Within optPBE-vdW, Y3LuW4N12 [C2] (remark: doubtful: it includes the strain energy of another functional's geometry) is found to have an alloy formation enthalpy from the C2/c parent compounds YWN3 and LuWN3 of -4.817 meV per atom.